A neutral mercury-on-tellurium antisite defect (site 2 of 3) in CdHg5Te6 (P31m) (pure-element reservoirs, 36-atom supercell) was studied in PBEsol (remark: doubtful), where its formation enthalpy equals 1.54 eV.
A neutral tungsten-on-niobium antisite defect in NbWTe4 (P-6m2) (pure-element reservoirs, 24-atom supercell) was studied in rev-vdW-DF2, where its formation enthalpy equals 1.05 eV.
A neutral C vacancy in Nb2CN (R-3m) (28-atom cell, from the pure elements) was studied in PBEsol, where its formation enthalpy equals 0.98 eV.
A neutral vacancy on the boron sublattice in HfB2 (P-3m1) (supercell size: 54 atoms, chemical potential limit: B-rich) was studied in PET-OMat-S (machine-learned potential), where its formation enthalpy equals 2.82 eV.
The neutral silicon self-interstitial in SnSi3Ge4 (P3m1) (pure-element reservoirs, 32-atom supercell) was studied in r2SCAN+rVV10, where its formation enthalpy equals 2.50 eV.
Within SevenNet-0 (machine-learned potential), a neutral vacancy on the titanium sublattice in HfZr3Ti2N6 (P-3m1) (pure-element reservoirs, 48-atom supercell) is found to have a formation enthalpy of 3.57 eV.
Within RPBE, a neutral silicon-on-titanium antisite defect in TiSi (Cmmm) (supercell size: 32 atoms, chemical potential limit: Si-rich) is found to have a formation enthalpy of 0.34 eV.
Within MACE-MPA-0 (machine-learned potential), a neutral Ge vacancy (site 2 of 2) in SnGe2SiO8 (P2) (24-atom cell, from the pure elements) is found to have a formation enthalpy of 10.27 eV.
Within PET-OMAD-S (machine-learned potential), a neutral Ag vacancy in B11 ZrAg (P4/nmm) (32-atom cell, Zr-rich) is found to have a formation enthalpy of 1.00 eV.
A neutral Sn vacancy in TiSn3S8 (R-3m) (24-atom cell, from the pure elements) was studied in PBE, where its formation enthalpy equals 1.76 eV.
Within AM05, a neutral tantalum-on-silicon antisite defect (next to 4 Mo, 5 Si and 1 Ta) in TaWMo2Si8 (Pmmm) (pure-element reservoirs, 24-atom supercell) (remark: doubtful: it includes the strain energy of another functional's geometry) is found to have a formation enthalpy of 2.54 eV.
Within MACE-MPA-0 (machine-learned potential), a neutral vacancy on the gallium sublattice (site 2 of 3) in In4Ga3As4Sb3 (P1) (pure-element reservoirs, 28-atom supercell) is found to have a formation enthalpy of 1.56 eV.
Within r²SCAN, a neutral vacancy on the aluminum sublattice (next to 8 Al, 2 Nb and 2 W) in NbWAl6 (P4/mmm) (pure-element reservoirs, 32-atom supercell) is found to have a formation enthalpy of 1.15 eV.
Within r2SCAN+D3(BJ)-ATM, a neutral Ge vacancy (site 5 of 6) in SnGe3 (Pmn21) (32-atom cell, Sn-rich) is found to have a formation enthalpy of 1.87 eV.
The neutral oxygen self-interstitial in cubic SrHfO3 (Pm-3m) (pure-element reservoirs, 40-atom supercell) was studied in LDA (remark: doubtful: it includes the strain energy of another functional's geometry), where its formation enthalpy equals 1.35 eV.
The neutral phosphorus self-interstitial in wurtzite BP (supercell size: 36 atoms, chemical potential limit: B-rich) was studied in PBE+D3 (remark: doubtful: it includes the strain energy of another functional's geometry), where its formation enthalpy equals 8.36 eV.
Within PBE+D3(BJ), a neutral vacancy on the carbon sublattice (4-fold site) in Ga4C3 (R-3m) (supercell size: 28 atoms, chemical potential limit: C-rich) (remark: doubtful: it includes the strain energy of another functional's geometry) is found to have a formation enthalpy of 0.66 eV.
Within r²SCAN, a neutral vacancy on the potassium sublattice in KCdSb (P4/nmm) (pure-element reservoirs, 24-atom supercell) is found to have a formation enthalpy of 1.78 eV.
A neutral S vacancy (site 4 of 8) in CdHgZn6S8 (P3m1) (48-atom cell, from the pure elements) was studied in PET-MAD-S 1.6 (machine-learned potential), where its formation enthalpy equals 4.21 eV.
A neutral Sb-on-S antisite (next to 1 Bi and 2 Sb) in a sheet of BiSbS3 (20-atom cell, from the pure elements) was studied in r²SCAN, where its formation enthalpy equals 1.41 eV.
Within PET-OMat-S (machine-learned potential), the neutral barium self-interstitial in rock-salt BaS (Fm-3m) (supercell size: 32 atoms, chemical potential limit: Ba-rich) is found to have a formation enthalpy of 3.17 eV.
Within r²SCAN, a neutral lead-on-barium antisite defect in Ba2CaPbNb4O12 (Fmmm) (pure-element reservoirs, 40-atom supercell) is found to have a formation enthalpy of 4.65 eV.
Within LDA, a neutral silicon-on-chromium antisite defect in Cr3Si (Pm-3n) (supercell size: 32 atoms, chemical potential limit: Si-rich) (remark: doubtful: it includes the strain energy of another functional's geometry) is found to have a formation enthalpy of 0.46 eV.
Within PET-MAD-S 1.6+D3(BJ) (machine-learned potential), a neutral vacancy on the barium sublattice in BaS3 (P-42_1m) (supercell size: 32 atoms, chemical potential limit: S-rich) is found to have a formation enthalpy of 0.70 eV.
Within PET-OMAD-S+D3(BJ) (machine-learned potential), a neutral vacancy on the tellurium sublattice (site 5 of 6) in BiSb3Te6 (Cm) (pure-element reservoirs, 30-atom supercell) is found to have a formation enthalpy of 1.48 eV.
A neutral vacancy on the antimony sublattice in Mg4AlSb (R-3m) (pure-element reservoirs, 24-atom supercell) was studied in PET-MAD-S 1.6 (machine-learned potential), where its formation enthalpy equals 3.04 eV.
A neutral carbon interstitial in TaW3Si8 (P4/mmm) (pure-element reservoirs, 24-atom supercell) was studied in LAK (remark: doubtful: it includes the strain energy of another functional's geometry), where its formation enthalpy equals 4.24 eV.
Within MACE-MPA-0 (machine-learned potential), the neutral molybdenum self-interstitial in WMoTe4 (P-3m1) (pure-element reservoirs, 36-atom supercell) (remark: doubtful: it includes the strain energy of another functional's geometry) is found to have a formation enthalpy of 3.01 eV.
A neutral fluorine interstitial in tetragonal GeO2 (supercell size: 24 atoms, chemical potential limit: O-rich) was studied in SevenNet-0 (machine-learned potential), where its formation enthalpy equals 2.71 eV.
Within LDA, a neutral palladium-on-arsenic antisite defect in PdAs2 (Pa-3) (supercell size: 24 atoms, chemical potential limit: Pd-rich) is found to have a formation enthalpy of 1.03 eV.
Within PBEsol, a neutral Si interstitial in beta-Si3N4 (P63/m) (28-atom cell, Si-rich) (remark: doubtful: it includes the strain energy of another functional's geometry) is found to have a formation enthalpy of 5.84 eV.
Within PBEsol, a neutral vacancy on the aluminum sublattice (next to 9 Al and 3 Cu) in TaCuAl10 (P-1) (pure-element reservoirs, 36-atom supercell) is found to have a formation enthalpy of 0.32 eV.